DFT results

PBE predicts that MoB4(110) surface (No. 71) (7.6 Å film) has a workfunction of 4.99 eV.

PBEsol predicts that SnCu3(0001) surface (No. 194) (8.5 Å film) has a workfunction of 4.54 eV.